r2SCAN ΔSCF on r2SCAN+rVV10 geometries run on HfO₂(-111) (monoclinic, fluorinated, F coverage 18.3 nm⁻²), surface Hf atom (bonded to 3 O and 4 F, and to Cl of the adsorbate; 1.8 Å below the adsorbate-free surface's top heavy atom) beside intact adsorbed HfCl4, coverage 0.76 per nm² (remark: its lab check passed, but had no case like this; the surface is metastable, as it has a lower form; partly dissociated, with a bond stretched by over 18%; its calibration, in a metal, may not carry over; a bond of the surface opens; less sure, as electrons probably drifted into a level that the hole pulls down; less sure for a transition metal in a compound) finished: core-level Hf 4f7/2 binding energy (from the vacuum level of the adsorbate-free surface, calibrated to one measured line) = 24.77 eV